HfNF (R-3m) | r2SCAN | distance to the convex hull 51 meV/atom | E_coh per atom 6.81 eV/atom | ρ 10.17 g/cm³ | DFT+SOC formation energy -2.791 eV/atom
ScCu₃Zn₂ intermetallic (P6₃/mmc) | r2SCAN (remark: metallic, and in good metals electrons carry most of the heat) | ratio of bulk modulus to shear modulus 3.02 | longitudinal sound velocity 4.80 km s⁻¹ | shear wave velocity 2.30 km s⁻¹ | average elastic wave velocity v_m 2.58 km s⁻¹ | characteristic Debye temperature Θ 318 K | glass limit of κ_lat 0.89 W m-1 K-1